Computed values

LDA gives Hf0.5Zr0.5O2 (polar orthorhombic Pca2₁) doped with Zn on 3.12% of the cation sublattice and charge-balanced by vacancies on 1.56% of O sites ((111) film at +2% biaxial strain, one quasi-random Zr16Hf15ZnO63 cell, lowest unconstrained path found for polarization reversal in 32 formula units) (remark: not checked against measurements) a switching barrier Eb of 17.0 meV per formula unit.
LDA gives w-AlN with 8.33% P on the anion sublattice (stress-free, Al48P4N44 cell, uniform polarization reversal through the layered hexagonal structure) (remark: not checked against measurements) a switching barrier Eb of 320.7 meV per formula unit, a ΔE between final and initial polarization states, E_final − E_initial, with dopants kept on their original sites of 0.0 meV per formula unit and a half of the polarisation reversal 2P_s along the c-axis of 128.2 μC/cm2.
r2SCAN+rVV10 predicts that wurtzite ZnO with Be on 25% of the cation sites ((0001) film at -3% biaxial strain, one quasi-random Zn36Be12O48 cell, lowest unconstrained path found for polarization reversal in 48 formula units) (remark: not checked against measurements) has a switching barrier Eb of 51.7 meV per formula unit.
LDA predicts that wurtzite GaN with Zn on 8.33% of the cation sites and Zr on 8.33% of the cation sites ((0001) film at +2% biaxial strain, one quasi-random Ga40Zn4Zr4N48 cell, uniform polarization reversal through the layered hexagonal structure) (remark: not checked against measurements) has a switching barrier Eb of 353.3 meV per formula unit, a ΔE between final and initial polarization states, E_final − E_initial, with dopants kept on their original sites of -2.8 meV per formula unit and a half of the polarisation reversal 2P_s along the c-axis of 120.1 μC/cm2.